First-principles data

amorphous-phase InGaZnO4, O atom (bonded to 1 In, 1 Ga and 2 Zn; 2.90 Å from the defect) (the higher in coupling of 2 such) at interstitial H (charge -1; as H on metal; nearest metals Zn at 1.7 Å, Zn at 1.7 Å, Zn at 2.6 Å, Zn at 2.8 Å and Zn at 3.3 Å) | DFT (r2SCAN) (remark: such values missed their lab check; a learned potential made the glass; usually not the lowest form at this charge; includes a lasting rearrangement of the glass) | C_Q (e²qQ/h) of ¹⁷O: 1.24 MHz | electric field gradient asymmetry parameter: 0.66